Calculated properties

BaNd2NiO5 in Immm, (010) surface
functional: band alignment (HSE06, as a correction to r²SCAN)
remark: about 0.9 eV less on a face of like energy; 4f levels left out
HSE06 hole injection barrier from InP: 0.39 eV
HSE06 limiting barrier height from InP at the most stable surface: 0.39 eV

distorted infinite-layer CaFeO2 (110)
functional: band alignment (HSE06, as a correction to r²SCAN)
remark: about 2.1 eV less on a face of like energy
HSE06 hole injection barrier from InP: 0.27 eV
HSE06 limiting barrier height from InP at the most stable surface: 0.27 eV